Calculated properties

RPBE run on SmNi₃Ge₃ in No. 139, (116) facet (remark: on (116), nearest to Ge and Ni) finished: barrier to splitting adsorbed CO2 in RPBE = 1.14 eV, barrier to splitting gaseous CO2 in RPBE = 0.65 eV, energy of CO2's fragments side by side in RPBE = 0.22 eV, transition-state energy for splitting CO2 in RPBE = 0.65 eV